Computed values

the hydrogen interstitial (H_i) in the vicinity of the SiO2–4H-SiC(1-100) interface (5.6 Å into the 4H-SiC from interface 2, bonded to 1 C at charge +1, bonded to 4 Si at charge -1) was studied in DFT-r2SCAN (remark: one site in one model; the same calculation in HSE06 missed its lab check), where its trap energy ET − EV for the +1/-1 transition, with EV of 4H-SiC equals 1.35 eV.
In diffusion via vacancies in Pd2Si (P-62m) (Pd-substitutional, in a pair with V_Pd, rich limits at Δμi = 0 or zero vacancy formation energy, whichever is reached first, without other compounds) was studied in PBEsol on r2SCAN geometries (remark: the same calculation in r2SCAN missed its lab check; diffusion in real samples may be far faster), where its activation energy of diffusion with equilibrium vacancies, Pd-rich equals 2.89 eV and its activation energy of diffusion with equilibrium vacancies, Si-rich equals 1.75 eV.
The reaction O(g) → O(surface) on ZrN(100) + 14.3 O/nm² (adsorbed on the bare surface) (surface area of 0.84 nm² per cell) was studied in rev-vdW-DF2//r2SCAN+rVV10 (remark: not checked against measurements; a rebuilt layer, which a real surface needn't reach; the slab may be too thin), where its mean reaction energy between zero coverage and this coverage equals -6.66 eV.
Within DFT-r2SCAN, Hf0.5Zr0.5O2 with the monoclinic P21/c structure, Ag acceptors on 6.25% of the cation sublattice, O-site vacancies (4.69%) providing charge compensation (zero external stress, random alloy modelled by one Hf15Zr15Ag2O61 SQS) (remark: not checked against measurements) is found to have an energy difference from the polar Pca2_1 phase, E − E(Pca2_1) of -44.7 meV per formula unit.
Within HSE06 on r2SCAN+rVV10 geometries, Al- and Ta-codoped o-ZrO2 (Pca2₁), Al at 6.25% and Ta at 6.25% of the cation sublattice (biaxially strained (0%) (001) film, single Zr28Al2Ta2O64 SQS, coherent polarization reversal by exchange of the polar and nonpolar spacer layers) (remark: not checked against measurements) is found to have a polarization reversal barrier of 16.5 meV per formula unit.
the reaction cyclo[CCCHCHCH]* → CHCHCHCC* on Hf/N-terminated HfN(100) was studied in optB88-vdW//rev-vdW-DF2 (remark: not checked against measurements), where its ΔE_rxn (species adsorbed separately) equals 0.40 eV.
HNMe2 adsorbed on GaAs(100)-(2×2), ending in As-S pairs (non-dissociative adsorption, θ = 0.78 nm⁻²) was studied in HSE06-D3//r2SCAN+rVV10 (remark: not checked against measurements), where its E_ads (negative for stable adsorption) equals -1.06 eV.
Within r2SCAN+rVV10, polar orthorhombic Hf0.5Zr0.5O2 (space group 29) with cation-site Gd at 6.25% and compensating O vacancies on 1.56% of the O sublattice ((001)-oriented film at +2% epitaxial strain, biaxial, one Hf15Zr15Gd2O63 special quasirandom structure, uniform switching through the Pbcm phase, oxygen ions passing through the cation planes) (remark: not checked against measurements) is found to have a polarization reversal barrier of 149.4 meV per formula unit, a ΔE between final and initial polarization states, E_final − E_initial, with dopants kept on their original sites of 5.2 meV per formula unit and a Psp (half the switching charge along c) of 68.8 μC/cm2.